DFT results

formula, space group, system, method, remark, result
garnet-type Zn3Ca3Te2O12, -, self-trapped hole polaron, DFT (r2SCAN), -, trapping energy 0.45 eV; level above valence band 1.78 eV; distortion energy 1.33 eV
Ti3GeO8, #21, "Sb on the Ge site, Δμ at the growth limit of lowest defect ΔH_f", r2SCAN with HSE06 band edges, further charges may be stable, formation energy with Fermi level in mid gap -0.99 eV
CuCaBaO3(11-1) surface, #12, "Ca termination above 2 O, from the bulk band edges", hybrid DFT (HSE06), -, electron affinity 1.5 eV
GaNi2Ba2, #166, -, r2SCAN+rVV10, -, energy of formation -0.2 eV per atom